First-principles data

At the MS2 level, TiNbAl6 (C2/m) (remark: doubtful: it includes the strain energy of another functional's geometry) shows a formation energy of -0.41 eV/atom.